Mg3Y3Pd2Au in P-62m / HSE06 hybrid DFT (remark: doubtful: it includes the strain energy of another functional's geometry) / enthalpy of formation -0.75 eV/atom
AgCu₃Zn₄ in P4/mmm, #123 / HSE06 hybrid DFT / electronic density of states near the Fermi level (within about 0.4 eV) 0.207 states/eV per atom
ScBr₃ in R3̄, #148, 2D form, 2 layers / rVV10 / cleavage energy 0.26 J/m2
Y₅AgZn₂ in Fmmm, #69, La substituting for Y (LaY) (15-fold site), 1 in 20 / r2SCAN meta-GGA / ΔE_sub 0.25 eV
CsAg₂Br₂Cl in Ama2, #40 / r2SCAN meta-GGA / calculated bandgap energy 2.65 eV
Ir₄Sb₃AsTe₄ in P1, #1 / HSE06 hybrid DFT / ρ 11.16 g cm⁻³ / avg. NN distance rNN 2.605 Å / cell parameter a 6.344 Å / lattice constant b 6.347 Å / c-axis lattice parameter 6.357 Å / mean As–neighbor distance (4 nearest neighbors) 2.584 Å
Ag₃Cu₂Al₃(112̄0) in R3m, #160, 5.7 Å film / BEEF-vdW / E_vac − EF 4.36 eV
La4H8Br3Cl in Pm / r2SCANh / calculated bandgap energy 3.30 eV
NaCl-type GaTe, Cd substituting for Ga (CdGa), 1 in 16 / r2SCAN meta-GGA / electronic density of states near the Fermi level (within about 0.4 eV) 0.363 states/eV per atom
Cu3NbS2Te2 in Cmm2 / HSE06 hybrid DFT / calculated widest band gap in the vicinity of the Fermi level 1.701 eV / calculated E_LUMO − E_HOMO 1.701 eV
Al in I4/mmm, Ru substituting for Al, 6.25% Ru / PBEsol+DMFT / largest long-lived d-shell local moment in the paramagnetic state 0.114 Bohr magnetons / maximum short-time (τ = 0) d-shell moment 1.431 Bohr magnetons
CeZnPO in R-3m, neutral P vacancy, 32-atom cell, from the pure elements / MACE-MPA-0 (machine-learned potential) / ΔEf 2.37 eV